First-principles data

crystal  space group  method  elastic modulus C33 [GPa]  elastic modulus C44 [GPa]  Hill-averaged Poisson ratio  polycrystalline P-wave velocity [km/s]  transverse sound velocity vt of the polycrystalline aggregate [km/s]  Debye temperature from elastic wave velocities [K]
BaB2HfO6  R-3  GGA-PBEsol  87.27  23.76  0.319  5.216  2.689  382.5